Simulation summary

Formula, Case, Functional, Remark, "Ionisation energy change ΔIE from the bare film (bulk band-edge reference, two-face average) [eV]"
a free-standing (101) film of 8 cation layers cut from polar orthorhombic (Pca21) Hf0.5Zr0.5O2, "polar axis c, Hf and Zr in alternate planes, with 1 HCl taken up on each face per 37 Å² cell", one-shot HSE06 on r2SCAN+rVV10 orbitals and geometries, not checked against measurements; the bare film is only metastable; it may have no barrier to the lower form; sensitive to the arrangement of H; only metastable, 1.43